Calculated properties

According to r2SCAN+rVV10, Ta5W4 (space group I4/mmm, tetragonal) has a compression modulus of 250 GPa.
At the r2SCAN level, AgCo2Te4 (space group Fd-3m, cubic) shows a D_calc of 7.42 g cm⁻³, an energy above the lowest-energy combination of other phases of 10 meV atom⁻¹, a cohesive energy per atom of 3.19 eV/atom and a DOS(EF) of 0.35 per eV per atom.
At the BEEF-vdW, on RPBE's structures level, the (111) surface plane of L12 LaPd3 (space group Pm-3m, cubic) (slab: large) shows a H adsorption energy (BEEF-vdW) of -0.44 eV, a S adsorption energy (BEEF-vdW) of -1.92 eV and a hydrogen adsorption energy minus sulfur adsorption energy with the BEEF-vdW functional of 1.48 eV.
According to r2SCAN, the (102) surface plane of Fe5Ni3 (space group P4/mmm, tetragonal) has a γ_surf of 2.5 J/m2.
According to r2SCAN, Nb8CrRh23 (space group P4/mmm, tetragonal) has a net magnetic moment μ of 0.1 Bohr magnetons per atom.
At the r2SCAN+rVV10 level, Pb3GeTe4 (space group Pm-3m, cubic) shows a net magnetic moment μ of 0.0 Bohr magnetons per atom.
According to r2SCAN+rVV10, Ag2ZnSnSeS3 (space group Cm, monoclinic) has a shear elastic modulus of 16 GPa and a Young's modulus of elasticity of 44 GPa.
At the r2SCAN level, the (210) surface plane of NbReSi (space group Pnma, orthorhombic) shows a work function Φ of 4.6 eV.
According to r2SCAN, Mn4Co11Ge5 (space group R-3m, rhombohedral) has a site magnetic moment (max.) of 3.29 μ_B, a saturation magnetic polarisation Js of 1.31 T, a spin polarization ratio at the Fermi energy (absolute value) of 26 % and a lowest energy among non-FM spin configurations, referenced to FM of 27 meV per magnetic atom.
At the r2SCAN level, ScAl(BO3)2 (space group R-3, rhombohedral) shows an average volume per atom of 9 Å3/atom.
At the r2SCAN+rVV10 level, the (10-10) surface plane of Ti5CuBi3 (space group P63/mcm, hexagonal) shows a work function Φ of 4.2 eV.
According to r2SCAN+rVV10, the (101) surface plane of Zn2GeTe4 (space group I-42m, tetragonal) has an ionization energy of 5.4 eV.